First-principles data

Task: estimate the r2SCAN+D4 result for In2O3 (indium oxide) (space group P-4m2).
Answer: energy relative to the Ia-3 phase 398.3 meV atom⁻¹